We ran r2SCAN on TaZr₈ (space group I4/mmm) and found that its electron population outside the atomic regions per formula unit is 0.03.
We ran r²SCAN+rVV10 on C₁₀H₈Er₂N₄O₁₄S (space group C2/c) and found that its average atomic basin volume of erbium from Bader analysis is 12.1 Å^3, its average atomic basin volume of carbon from Bader analysis is 7.5 Å^3, its average atomic basin volume of oxygen from Bader analysis is 15.7 Å^3, its average atomic basin volume of nitrogen from Bader analysis is 13.8 Å^3, its average atomic basin volume of hydrogen from Bader analysis is 2.9 Å^3 and its average atomic basin volume of sulfur from Bader analysis is 3.5 Å^3.
We ran r²SCAN+rVV10 on Rb2Sn2(NH3) (space group P21/c) and found that its atomic volume is 24.1 A^3/atom.
When V₅CdTl₄O₁₅Cl (space group P4) is calculated with r2SCAN, the pressure derivative of the band gap is -148 meV/GPa, the computed volumetric deformation potential of the energy gap is 3.88 eV, the computed direct band gap deformation potential ∂Eg,dir/∂ln V is 3.59 eV and the bulk modulus is 26.3 GPa.
When Nb₂PuCs₃O₈ (space group P-3m1) is calculated with r2SCAN, the formation energy per atom is -2.75 eV per atom.
When Cu₂PtPd₆ (space group P4₂/mnm) is calculated with r2SCAN, the magnetisation μ0M is 0.19 T and the degree of spin polarisation at the Fermi energy is -34 %.
We ran r2SCAN on WTi₃C₄ (space group R-3m) and found that its computed band gap in the presence of spin-orbit coupling is 0.00 eV.
When InHoPbBr₆ (space group P-31c) is calculated with r²SCAN+rVV10, the formation energy per atom is -1.43 eV per atom.
When KMn(SeO4)2 (space group P-1) is calculated with r2SCAN, the average atomic basin volume of potassium from Bader analysis is 20.1 Å^3, the average atomic basin volume of manganese from Bader analysis is 7.8 Å^3, the average atomic basin volume of selenium from Bader analysis is 8.5 Å^3 and the average atomic basin volume of oxygen from Bader analysis is 16.0 Å^3.
We ran r2SCAN on Al₂V (space group I4₁/amd) and found that its imaginary part of the interband dielectric function at 3 eV is 14 and its imaginary part of the interband dielectric function at 5 eV is 15.
When RuPdGa2 (space group P4/mmm) is calculated with r2SCAN, the Ru 4d orbital occupancy per atom is 7.5, the occupied Ru 4d band center relative to the Fermi level is -2.64 eV, the Pd 4d orbital occupancy per atom is 9.3, the occupied Pd 4d band center relative to the Fermi level is -4.22 eV, the Ga 4s orbital occupancy per atom is 1.0 and the occupied Ga 4s band center relative to the Fermi level is -8.07 eV.
When Al₆CuFe₅ (space group Cmmm) is calculated with r2SCAN, the C44 is 96.6 GPa, the C55 is 104 GPa and the C66 is 138 GPa.
We ran r2SCAN on NiY₄Ge₈ (space group Pmm2) and found that its average atomic basin volume of yttrium from Bader analysis is 15.6 Å^3, its average atomic basin volume of nickel from Bader analysis is 14.3 Å^3 and its average atomic basin volume of germanium from Bader analysis is 23.3 Å^3.
When YCa₄Se₅ (space group I4/m) is calculated with r²SCAN+rVV10, the imaginary part of the interband dielectric function at 0.5 eV is 0.54, the imaginary part of the interband dielectric function at 0.75 eV is 2.5, the imaginary part of the interband dielectric function at 1 eV is 1.2, the imaginary part of the interband dielectric function at 1.25 eV is 0.70, the imaginary part of the interband dielectric function at 1.5 eV is 0.46 and the imaginary part of the interband dielectric function at 2 eV is 0.19.
We ran r²SCAN+rVV10 on Ti₂Se₂S (space group R-3m) and found that its PDOS(EF) of titanium 3d orbitals per eV per atom of Ti is 0.73, its PDOS(EF) of selenium 4p orbitals per eV per atom of Se is 0.17 and its PDOS(EF) of sulfur 3p orbitals per eV per atom of S is 0.094.
We ran r²SCAN+rVV10 on CaTlK₂Cl₆ (space group P2₁/c) and found that its distance to the convex hull is 74 meV atom⁻¹, its E_coh is 3.46 eV per atom, its density is 3.11 g/cc and its formation energy with SOC is -2.022 eV per atom.
When Au₂Mg (space group Cmcm) is calculated with r2SCAN, the average atomic basin volume of magnesium from Bader analysis is 5.6 Å^3 and the average atomic basin volume of gold from Bader analysis is 23.4 Å^3.
When TmLiKF₅ (space group P2₁/c) is calculated with HSE06 (remark: 4f levels left out), the computed Eg is 9.57 eV.
When Co₂CaSbN (space group Cmcm) is calculated with HSE06, the computed Eg is 0.00 eV.
We ran r2SCAN on Zn₂Ru₁₂P₇ (space group P-6) and found that its Ru 4d orbital occupancy per atom is 7.3, its occupied Ru 4d band center relative to the Fermi level is -2.95 eV, its Zn 3d orbital occupancy per atom is 10, its occupied Zn 3d band center relative to the Fermi level is -7.38 eV, its P 3p orbital occupancy per atom is 3.3 and its occupied P 3p band center relative to the Fermi level is -5.58 eV.
When K2LiInBi2 (space group Ibam) is calculated with r²SCAN+rVV10, the distance to the convex hull is 0.0 meV atom⁻¹, the E_coh is 2.41 eV per atom, the density is 5.17 g/cc and the formation energy with SOC is -0.537 eV per atom.
We ran r2SCAN on SnMgSr₂S₅ (space group Cmc2₁) and found that its electron mass parallel to the a-axis is 0.18 m0, its c-axis electron effective mass is 0.33 m0 and its effective mass of electrons along the crystallographic b axis is 1.1 m0.
We ran r2SCAN on Cr2MnIrN (space group Pmm2) and found that its principal component of the electric field gradient at the manganese site is -3.73 ×10²¹ V/m², its η of the EFG at Mn is 0.10, its Mn quadrupolar coupling constant CQ (absolute value) is 29.8 MHz, its highest zero-field quadrupole resonance frequency of the Mn nuclei is 8.92 MHz, its principal component of the electric field gradient at the nitrogen site is -1.45 ×10²¹ V/m² and its η of the EFG at N is 0.92.
When MgBi₂Se₄ (space group R-3m) is calculated with r²SCAN+rVV10, the bulk-to-shear modulus ratio is 1.70, the speed of sound (longitudinal) is 3.15 km/s, the transverse wave speed cT is 1.81 km/s, the mean sound speed is 2.01 km/s, the Debye temperature θD is 200 K and the κ_min is 0.42 W/m·K.
When CaMn₂P₄O₁₄ (space group P1) is calculated with r²SCAN+U, the formation energy per atom is -2.52 eV per atom.
We ran r2SCAN on Cu₂Pd₆Hf (space group C2/m) and found that its imaginary part of the interband dielectric function at 3 eV is 14 and its imaginary part of the interband dielectric function at 5 eV is 7.3.
When PdCoY₃ (space group P2₁/m) is calculated with r2SCAN, the electronic density of states at the Fermi level N(EF) is 0.71 per eV per atom.
When Ru₂TbSi₂ (space group I4/mmm) is calculated with r2SCAN, the absorptive part ε2 of the interband dielectric function averaged from 800 to 2500 nm is 22.
When In₂Ir₃Nb (space group P4/mmm) is calculated with r2SCAN, the imaginary part of the interband dielectric function at 0.5 eV is 30, the imaginary part of the interband dielectric function at 0.75 eV is 23, the imaginary part of the interband dielectric function at 1 eV is 26, the imaginary part of the interband dielectric function at 1.25 eV is 30, the imaginary part of the interband dielectric function at 1.5 eV is 25 and the imaginary part of the interband dielectric function at 2 eV is 18.
We ran r2SCAN on Ba₂Ge₅N₈ (space group Pmn2₁) and found that its nearest-neighbour bond length d(Ge–N) is 1.78 angstrom and its nearest-neighbour bond length d(Ba–N) is 2.65 angstrom.
We ran r2SCAN on Cu₂Pd₆Ge (space group C2/m) and found that its ρλ product along the least favorable axis is 19.0 ×10⁻¹⁶ Ω m².
We ran r²SCAN+U on Na4LiVCl8 (space group Cmmm) and found that its formation energy per atom is -1.91 eV per atom.